{"formula": "AgTaO3", "sg": "P4/mbm", "case": "(100) surface, 11.0 Å film", "xc": "PBEsol", "ionization energy [eV]": 6.2}
{"formula": "Tl3OAt", "sg": "P63/mmc", "case": "(11-20) surface, 10.8 Å film", "xc": "HSE06", "ionization energy [eV]": 5.1}
{"formula": "TiS2", "sg": "P63mc", "case": "sheet, 1 layer", "xc": "optPBE-vdW", "ionization energy [eV]": 6.0}
{"formula": "AgCd2GaS4 (100)", "sg": "I-42m", "case": "11.5 Å thick film", "xc": "HSE06", "ionization energy [eV]": 6.9}
{"formula": "K2CdCl4 (100)", "sg": "C2/m", "case": "11.5 Å thick film", "xc": "r²SCAN+D3(BJ)", "ionization energy [eV]": 6.5}
{"formula": "MgZn2Se3 (100)", "sg": "I-4m2", "case": "8.1 Å thick film", "xc": "vdW-DF3-opt1", "ionization energy [eV]": 6.0}
{"formula": "InGa3Al2N6 (10-10)", "sg": "P31m", "case": "4.8 Å thick film", "xc": "PBEsol", "ionization energy [eV]": 5.7}
{"formula": "Cd2HgZn2Se5", "sg": "R3m", "case": "(11-20) surface, 6.3 Å film", "xc": "LDA", "ionization energy [eV]": 5.7}
{"formula": "CaHfV2O8 (100)", "sg": "I-4m2", "case": "10.5 Å thick film", "xc": "r2SCAN", "ionization energy [eV]": 7.7}
{"formula": "Mo2SeTe3", "sg": "C2/m", "case": "two-dimensional structure, layer count 1", "xc": "vdW-DF-C09", "remark": "doubtful", "ionization energy [eV]": 4.9}
{"formula": "In2PAs (100)", "sg": "Pmn2_1", "case": "10.6 Å thick film", "xc": "r2SCAN", "ionization energy [eV]": 5.2}
{"formula": "In2PbF4", "sg": "I4/mmm", "case": "two-dimensional structure, 2-layer slab", "xc": "r2SCAN", "ionization energy [eV]": 4.8}
{"formula": "silicon monotelluride", "sg": "Cmc2_1", "case": "two-dimensional structure, layer count 1", "xc": "HSE06+D3", "ionization energy [eV]": 4.9}
{"formula": "Sr5CaO6 (010)", "sg": "C2/m", "case": "10.8 Å thick film", "xc": "LDA", "ionization energy [eV]": 3.5}
{"formula": "La2RuAlO6", "sg": "R-3", "case": "(11-20) surface, 8.3 Å film", "xc": "r²SCAN+D3(BJ)-ATM", "ionization energy [eV]": 4.4}
{"formula": "Cu2CdGeSeTe3 (010)", "sg": "Cm", "case": "12.8 Å thick film", "xc": "r2SCAN", "ionization energy [eV]": 5.1}
{"formula": "LaSO", "sg": "Cmce", "case": "(110) surface, 8.0 Å film", "xc": "PBEsol+D3(BJ)", "ionization energy [eV]": 3.7}
{"formula": "zinc tungsten oxide", "case": "(001)-cut slab, ~8 Å slab cut parallel to {101} of the tetragonal parent structure, with S occupying the outermost O sites", "xc": "HSE06", "ionization energy [eV]": 7.3}
{"formula": "CuAsSe2", "sg": "Pnma", "case": "two-dimensional structure, 2-layer slab", "xc": "HSE06+D3(BJ)", "ionization energy [eV]": 5.0}
{"formula": "KAgSe (100)", "sg": "P4/nmm", "case": "17.8 Å thick film", "xc": "HSEsol", "ionization energy [eV]": 4.1}
{"formula": "magnesium germanium nitride (110)", "sg": "I-42d", "case": "8.3 Å thick film", "xc": "rMS-RPBEl", "ionization energy [eV]": 5.2}
{"formula": "Sr3RuC4", "sg": "C2/m", "case": "(010) surface, 7.5 Å film", "xc": "PBEsol", "ionization energy [eV]": 1.0}
{"formula": "Pb3S2Se (010)", "sg": "C2/c", "case": "19.0 Å thick film", "xc": "r²SCAN+rVV10", "ionization energy [eV]": 4.5}
{"formula": "GaAlS2Se (010)", "sg": "Cm", "case": "7.5 Å thick film", "xc": "HISS", "ionization energy [eV]": 7.0}
{"formula": "rock-salt silver monofluoride (001)", "case": "12.2 Å thick film", "xc": "r2SCAN", "ionization energy [eV]": 5.5}
{"formula": "CsCrTe2 (11-20)", "sg": "R-3m", "case": "8.3 Å thick film", "xc": "HSE06", "ionization energy [eV]": 3.8}
{"formula": "NaC", "sg": "Immm", "case": "(010) surface, 16.2 Å film", "xc": "WC", "ionization energy [eV]": 5.2}
{"formula": "zinc monoselenide (11-20)", "sg": "R3m", "case": "8.0 Å thick film", "xc": "HISS", "ionization energy [eV]": 6.8, "experiment": "ZnSe (F-43m): ionisation energy = 6.7 eV (sum of band gap and electron affinity)"}
{"formula": "RbNaS", "sg": "P4/nmm", "case": "(100) surface, 7.0 Å film", "xc": "sX-LDA", "ionization energy [eV]": 4.2}
{"formula": "AgAs2", "sg": "P21/c", "case": "(001) surface, 15.4 Å film", "xc": "rev-vdW-DF2", "ionization energy [eV]": 4.7}
{"formula": "BeZn4S3Te2", "sg": "R3m", "case": "(11-20) surface, 5.9 Å film", "xc": "LDA", "ionization energy [eV]": 5.7}
{"formula": "double perovskite NaBa2O6I (110)", "case": "11.7 Å thick film", "xc": "vdW-DF3-opt1", "ionization energy [eV]": 5.8}